RbKTiCl6 in F-43m, +0.5% uniaxial strain along [001]
functional: DFT (PBEsol)
energy relative to the unstrained cell: 0.003 meV/atom
uniaxial stress, positive in tension: 0.071 GPa